First-principles data

At the r²SCAN level, InZnRu6V4 (space group I4/mmm, no. 139) shows a formation enthalpy of -0.34 eV per atom. According to PET-OMAD-S (machine-learned potential), ordered CdS0.75Se0.25 (space group Cm, no. 8) has a formation enthalpy of -0.61 eV per atom.